We ran BEEF-vdW on the (101) Ba₅Sr₄Mg surface in P4/mmm (film 8.6 angstroms in thickness) and found that its work function is 2.6 eV.
We ran r2SCAN on the (010) CaPdGe surface in P2₁/c (film 5.7 angstroms in thickness) and found that its work function is 3.6 eV.
We ran HISS on a (11-20) film of LaIrAs₂ (ca. 10 Å thick, in the ordered crystal's own setting, outermost La sites occupied by Y) and found that its work function is 4.3 eV.
We ran PBEsol on the (100) La₂Pd₂In surface in P4/mbm (film 3.9 angstroms in thickness) and found that its work function is 2.6 eV.
When the (001) surface of Co4AgSe8 in F-43m (10.0 Å film) is calculated with HSE12, the work function is 5.9 eV.
We ran PBEsol on the (10-10) Ca₃IrIn₃Ge₂ surface in P-62m (film 12.6 angstroms in thickness) and found that its work function is 3.2 eV.
When the (10-11) Ni₂AuSn₄ surface in R-3m (film 7.2 angstroms in thickness) is calculated with r2SCAN+rVV10, the work function is 4.5 eV.
We ran HSE06 on the (110) FePd₂Cu surface in P4/mmm (film 3.8 angstroms in thickness) (remark: doubtful: the cells may be in different spin or electronic states, so their differences needn't come from the stated change) and found that its work function is 4.6 eV.